DFT results

When the process BiH2(g) + e⁻ → BiH(g) + H⁺(g) + 2e⁻ is calculated with B2GP-PLYP-D3(BJ)//ωB97X-D3(BJ) (remark: not checked against measurements), the thermodynamic threshold energy at 0 K is 15.63 eV.
When the gas-phase dissociative electron attachment e⁻ + AsO(OH)2 → AsO(OH)⁻ + OH is calculated with r²SCAN-D4//ωB97X-D3(BJ) (remark: not checked against measurements), the thermodynamic threshold energy at 0 K is 0.68 eV.
We ran PBE0-D3(BJ)//ωB97X-D3(BJ) on the gas-phase ion-pair formation e⁻ + C2H3F → C2H3⁺ + F⁻ + e⁻ (parent molecule: fluoroethylene) (remark: not checked against measurements) and found that its thermodynamic threshold energy at 0 K is 10.72 eV.
We ran ωB97M-V//ωB97X-D3(BJ) on Br⁻ production by DEA to gas-phase SiClBr3 with SiClBr2 as the neutral fragment (remark: not checked against measurements) and found that its thermodynamic threshold energy at 0 K is 0.57 eV.
We ran B2GP-PLYP-D3(BJ)//ωB97X-D3(BJ) on the gas-phase ion-pair formation e⁻ + GeF2(NH2)2 → GeF(NH2)2⁺ + F⁻ + e⁻ (remark: not checked against measurements) and found that its thermodynamic threshold energy at 0 K is 9.28 eV.
When the gas-phase ion-pair dissociation e⁻ + C2H → CH⁺ + C⁻ + e⁻ (parent molecule: ethynyl radical) is calculated with PBE0-D3(BJ)//ωB97X-D3(BJ) (remark: not checked against measurements), the thermodynamic threshold energy at 0 K is 17.31 eV.
We ran ωB97M-V//ωB97X-D3(BJ) on the gas-phase dissociative ionization e⁻ + Se(OH)(OMe) → Se(OMe)⁺ + OH + 2 e⁻ (remark: not checked against measurements) and found that its thermodynamic threshold energy at 0 K is 11.58 eV.
When the formation of the CH3⁺/CF2⁻ ion pair in electron collisions with free CH3CF2 molecules (parent molecule: 1,1-difluoroethyl radical) is calculated with r²SCAN-D4//ωB97X-D3(BJ) (remark: not checked against measurements), the thermodynamic threshold energy at 0 K is 12.43 eV.